Computed values

Calculations on Re_Ta substitutional defect in amorphous Ru37Ta37N26 (mean over sites) with r2SCAN meta-GGA (remark: not checked against measurements; a learned potential made the glass; only 2 sites gave a value; sites were chosen for an easy hop of the host's atom) yield a migration energy for exchange with a neighbouring Ta vacancy of 1.55 eV. With PBEsol on r2SCAN geometries, we obtain for Re_Ta substitutional defect in amorphous Ru50Ta50 (mean over sites) (remark: not checked against measurements; a learned potential made the glass; only 1 site gave a value; sites were chosen for an easy hop of the host's atom) a migration energy for exchange with a neighbouring Ta vacancy of 1.21 eV.